HfTe (space group P4/nmm, tetragonal) by r2SCAN+rVV10 => K_0 54 GPa
ZrGeO4 (space group I4_1/a, tetragonal) by r2SCAN meta-GGA => maximum over directions of the r2SCAN lattice thermal conductivity (LTC) at room temperature 15.15 W/(m·K)
Sr3La(CN2)2F5 (space group Cm), (010) surface by r2SCAN+rVV10 => surface energy per unit area 0.89 J/m²
In3Pb2Br7 (space group Cmc2_1, orthorhombic) by r2SCAN meta-GGA => net magnetization 0.00 μB/atom